First-principles data

low-pressure magnesium boron nitride, +1% biaxial (11-20) strain at constant perpendicular cell length
functional: PBEsol
strain energy per atom: 1.779 meV/atom
mean in-plane stress σ∥ (positive = tensile): 2.417 GPa

copper germanium selenide in Cmc21
functional: r2SCAN
remark: without LO-TO splitting
maximum zone-center phonon frequency (no LO-TO splitting): 277 cm⁻¹

AlCu4Zn in C2/m, +1.5% biaxial (100) strain at constant perpendicular cell length
functional: PBEsol
DOS within ~0.2 eV of EF: 0.276 states/eV per atom
strain energy per atom: 5.248 meV/atom
mean in-plane stress σ∥ (positive = tensile): 4.468 GPa

Ag2LaY in P4/mmm
functional: r2SCAN
DOS within ~0.2 eV of EF: 0.781 states/eV per atom
average band velocity magnitude at EF: 4.461 10⁵ m/s
Drude plasma energy ħω_p averaged over directions: 4.620 eV
in-plane Drude plasma frequency: 4.867 eV
ħω_p,c: 4.083 eV
ρ0λ averaged over transport directions: 13.01 10⁻¹⁶ Ω m²